Compound	Case	Method	m_sph of the departing fragment at t = 113.43 fs [μB]	m_sph of the departing fragment at t = 146.25 fs [μB]	m_sph of the departing fragment at t = 177.22 fs [μB]	m_sph of the departing fragment at t = 206.95 fs [μB]	m_sph of the departing fragment at t = 241.94 fs [μB]
(-111) surface of monoclinic HfO2, originally clean, then dosed with 0.8 HF per nm²	recoil ejection of Hf from the surface, kick along the outward normal to the Hf atom, which has 6 Hf-O and 1 Hf-F bonds to the surface and lies 1.71 Å below the highest atom, 1.31 nm² cell at 0 K, one trajectory after a recoil of 25.3 eV, the departing fragment being the kicked atoms with any ligands that hung on them, less any that have broken away	r²SCAN molecular dynamics	0.00	0.00	0.00	0.00	0.00